Calculated properties

compound; space group; method; remark; result
Y4CoCu3; P4/mmm; DFT-r2SCAN; -; magnetic moment 0.1 μB/atom
GeAs2; Pbam; r2SCAN+rVV10; -; "shear modulus 18.0 GPa; Young's modulus 44.3 GPa; Poisson ratio 0.23; density 5.13 g/cm³; hydrostatic bulk modulus 22.4 GPa; universal anisotropy index 2.7"
Ta3Sb; Pm-3n; DFT-r2SCAN; -; "interband ε2 (3 eV) 22; interband ε2 (5 eV) 14"
Sr3CaCu; Pm-3m; DFT-r2SCAN; -; "wavelength (dip in reflectance) 430 nm; reflectance (dip in reflectance) 42 %"
Ti5FeSn3; Pbcm; DFT-r2SCAN; -; sizes of spin moments (with spin-orbit coupling, Fe) 2.45 μB
Rb2Y2SnS6; C2/m; r2SCAN+rVV10; -; "mean Bader charge (Rb) 0.82 e; mean Bader charge (Y) 2.04 e; mean Bader charge (Sn) 1.72 e; mean Bader charge (S) -1.24 e"
Co3Ni2Pd; C2/m; DFT-r2SCAN; -; "nearest neighbours (Co–Co) 2.39 Å; nearest neighbours (Ni–Ni) 2.41 Å; nearest neighbours (Ni–Pd) 2.55 Å"
Nb2FePd; P4/mmm; DFT-r2SCAN; -; "unscreened plasma energy of free electrons 5.20 eV; least unscreened plasma energy over polarisations 4.35 eV; lowest plasmon 12.11 eV; plasmonic quality −ε1/ε2 at 633 nm 0.21; sunlight absorbed by an opaque piece 35 %; daylight through a 10 nm film 19 %"
La2GeWO8; I-4; DFT-r2SCAN; -; electron mass (in the ab plane) 2.0 m_e
Cu3SnSe3S; Cm; DFT-r2SCAN; -; "absorption of a small sphere in water (400 to 700 nm) 12 μm²/μm³; absorption of a small sphere in water (700 to 1350 nm) 13 μm²/μm³"
WAs2O8; C2/m; r2SCAN+rVV10; -; hole mass (along b) 2.9 m_e
SrPd4P2; P4_2/mnm; DFT-r2SCAN; -; "permittivity at 633 nm (ε1) -5.5; permittivity at 633 nm (ε2) 12"
CrPd4Cu; P4/mmm; DFT-r2SCAN; -; "field gradient Vzz (Cr) 1.16 ×10²¹ V/m²; field gradient's asymmetry (Cr) 0.00; quadrupole coupling size (Cr) 4.20 MHz; highest NQR line (Cr) 2.10 MHz; field gradient Vzz (Cu) -0.92 ×10²¹ V/m²; field gradient's asymmetry (Cu) 0.00"
LiTlS2; I-42d; DFT-r2SCAN; -; "electrons per atom (filled shells, Tl 6s) 1.1; band centre from the valence band top (filled shells, Tl 6s) -5.99 eV; electrons per atom (filled shells, Tl 6p) 1.4; electrons per atom (filled shells, S 3p) 4.8; band centre from the valence band top (filled shells, S 3p) -1.50 eV"
ZnGa2Po4; P-42m; r2SCAN+rVV10; -; theoretical band gap 0.3 eV
Ca2Fe2O5; Fmmm; r2SCAN+U shifted to the HSE06 gap; -; "refractive index at long wavelengths 2.02; electronic permittivity 4.09; refractive index at 589 nm 2.09; birefringence at long wavelengths 0.080; birefringence at 589 nm 0.093; Abbe number 19"
C18H26N4O12Zn; P-1; r2SCAN+rVV10; -; "energy above hull 141 meV/atom; cohesive energy 4.72 eV/atom; density 1.81 g/cm³"
Ta2Mo; I4/mmm; DFT-r2SCAN; -; volume 17 Å³/atom
LaCu4Al; Cmmm; DFT-r2SCAN; -; "reflectance (450 nm) 46 %; reflectance (550 nm) 54 %; reflectance (633 nm) 69 %; reflectance (650 nm) 71 %"
KSr2InBr6; R3; r2SCAN+rVV10; -; distance to the next valence band 1.27 eV
BaCu2RhF8; C2/m; DFT-r2SCAN; -; "nearest neighbours (Cu–F) 1.88 Å; nearest neighbours (Rh–F) 1.98 Å; nearest neighbours (Ba–F) 2.68 Å"
C16H10BrNO4; P-1; r2SCAN+rVV10 shifted to the HSE06 gap; -; "refractive index at long wavelengths 1.97; electronic permittivity 3.90; refractive index at 589 nm 2.15; birefringence at long wavelengths 0.827; birefringence at 589 nm 1.129; onset of direct absorption at 1 per μm 2.74 eV"
SrPt3Ag2; P6/mmm; DFT-r2SCAN; -; "shear modulus 56.2 GPa; Young's modulus 148 GPa; Poisson ratio 0.31; density 12.6 g/cm³; hydrostatic bulk modulus 131 GPa; universal anisotropy index 0.25"
CuMgRhO4; Imma; r2SCAN+U; -; formation energy -1.5 eV/atom
Ti5Mn4Rh; P4/mmm; DFT-r2SCAN; -; "nearest neighbours (Ti–Mn) 2.55 Å; nearest neighbours (Ti–Rh) 2.68 Å"
ScRu4Sn6; I-42m; DFT-r2SCAN; -; "nearest neighbours (Ru–Sn) 2.57 Å; nearest neighbours (Sc–Ru) 3.20 Å"
TaW2B4; Immm; DFT-r2SCAN; metallic, and in good metals electrons carry most of the heat; "bulk over shear modulus 1.57; longitudinal sound speed 6.67 km/s; transverse sound speed 3.91 km/s; mean sound speed 4.34 km/s; Debye temperature 604 K; minimum lattice thermal conductivity 1.8 W/(m K)"
SrP2O6; P21/c; DFT-r2SCAN; -; bulk modulus 49 GPa
LiBa3TaO6; R-3c; r2SCAN + SOC; -; "valence spin splitting 0.00 meV; valence spin splitting coefficient α 0.00 eV Å; conduction spin splitting 0.00 meV; conduction spin splitting coefficient α 0.00 eV Å"
TlScTe2; R-3m; DFT-r2SCAN; -; r2SCAN gap without the coupling 0.19 eV
TiV3Ga2C2; P3m1; DFT-r2SCAN; -; formation energy -0.7 eV/atom
C24H26N4O4; P-1; r2SCAN+rVV10; -; volume 9 Å³/atom